With MACE-MPA-0 (machine-learned potential), we obtain for ZnIrFeHf (space group F-43m) an average volume per atom of 15.1 A^3/atom.